crystal & space group & case & theory & result \\
\hline
ZrSiSe & P4/nmm & point defect I_Se, 1 out of 8 & PBEsol & unit-cell edge length a 3.552 angstrom; mean dopant–neighbour distance over the 4 closest atoms 2.934 angstrom; volumetric strain based on volume per atom 7.874 % \\
Ti6CN5 & P2/m & Ti-site vanadium (site 1 of 4), doped with 8.33% vanadium & r2SCAN & unit-cell edge length a 5.205 angstrom; cell parameter along the b axis 2.997 angstrom; lattice parameter c 7.345 angstrom; mean dopant–neighbour distance over the 6 closest atoms 2.119 angstrom; volumetric strain based on volume per atom -0.812 % \\